Formula; Space group; System; Functional; Remark; ΔE_sub [eV]
Bi2RhY; C2/m, monoclinic; silver at the rhodium position (Ag_Rh), site fraction 1/8; HSE06; doubtful: the cells may differ in a second way, such as a distortion that only some of them made, so their differences needn't come from the stated change; 0.7
Ir2Pt; P-3m1; Pd substituting for Pt, 1 in 9; vdW-DF2; doubtful: it includes the strain energy of another functional's geometry; 0.0